## tetragonal iron thallium germanide Fe6TlGe in P4/mmm, no. 123
r²SCAN results
average volume per atom: 13.3 A^3/atom

## CrAsS4 in C2/m, started as C2/m (form 1)
HSE06 results
theoretical electronic band gap: 1.43 eV

## rhombohedral lithium titanium lead oxide LiTiPb2O6 in R3, no. 146, ε_[1-100] = -1.5%, uniaxial
SevenNet-0 (machine-learned potential) results
average volume per atom: 12.9 A^3/atom

## tetragonal Al4BN2P3 in I-4m2, no. 119
r²SCAN results
remark: doubtful: two programs disagree under PBEsol
lattice constant c: 24.34 Å

## cubic CoPt7 intermetallic in Fm-3m, no. 225, spin polarization neglected
GGA-PBEsol results
DOS within ~0.4 eV of EF: 1.747 states/eV per atom

## orthorhombic Ta3NbW2Ag2 intermetallic in Pmm2, no. 25
GGA-PBEsol results
DOS within ~0.2 eV of EF: 0.832 states/eV per atom

## tetragonal copper tin germanide Cu5SnGe in P4/mmm, no. 123
GGA-PBEsol results
average volume per atom: 14.2 A^3/atom

## hexagonal titanium zirconium nitride TiZrN2 in P-6m2, no. 187
MS-PBEl results
ΔHf: -1.56 eV per atom